{"formula": "monoclinic BaSrPtO3", "sg": "C2/m", "xc": "r2SCAN+rVV10", "ΔHf [eV per atom]": -2.3}
{"formula": "rutile VO2", "case": "+1% uniaxial strain along [110]", "xc": "DFT-r2SCAN", "average lateral strain [%]": -0.144}
{"formula": "cubic Ca2CuSi", "sg": "Fm-3m", "xc": "r2SCAN+SOC", "ΔHf [eV per atom]": -0.2}
{"formula": "tetragonal SrLa2Se2F4", "sg": "I4/mmm", "xc": "DFT-r2SCAN", "ΔHf [eV per atom]": -3.6}
{"formula": "trigonal HfFe5S6", "sg": "P-31m", "xc": "rSCAN", "remark": "not the ground state; doubtful: the run may have ended in a false, metastable or unconverged electronic or spin state", "density of states within about 0.4 eV of the Fermi energy [states/eV per atom]": 1.074, "spin polarization ratio near the Fermi energy [%]": -36.72, "largest local magnetic moment (spin contribution) [Bohr magnetons]": 2.974}
{"formula": "Cu2GaAlTe4", "sg": "I-4", "xc": "DFT-PBEsol", "volume per atom [Å^3/atom]": 27}
{"formula": "tetragonal Zn2SeTe", "sg": "P-4m2", "xc": "PET-OMAD-S (machine-learned potential)", "volume per atom [Å^3/atom]": 25}
{"formula": "cubic TiRhCuGa", "sg": "F-43m", "case": "+2.4% biaxial strain in the (111) plane, other dimensions held", "xc": "DFT-HSE06", "lowest q = 0 optical phonon frequency ν_opt (minus sign if imaginary) [cm-1]": 73.41}
{"formula": "monoclinic Y2Co2RhGe", "sg": "C2/m", "xc": "PET-OMat-S (machine-learned potential)", "remark": "without LO-TO splitting", "top zone-centre optical mode [cm-1]": 271}
{"formula": "monoclinic LuTaO4", "sg": "P2/c", "case": "+2.4% uniaxial strain along [010]", "xc": "DFT-r2SCAN", "E(ε) − E(0) [meV/atom]": 1.330, "applied uniaxial stress (σ > 0 for tension) [GPa]": 1.107}
{"formula": "tetragonal Zr2Ti2PbSb", "sg": "I4mm", "xc": "DFT-HSE06", "remark": "without LO-TO splitting", "top zone-centre optical mode [cm-1]": 298}
{"formula": "cubic BaIn2", "sg": "Fd-3m", "xc": "DFT-PBEsol", "bulk modulus [GPa]": 39}